DD-r2SCANH+SOC predicts that Hf2 S2 Se4 Sn1 in P3m1, no. 156 (+2% [11-20] uniaxial strain) has a calculated min. direct gap of 2.092 eV.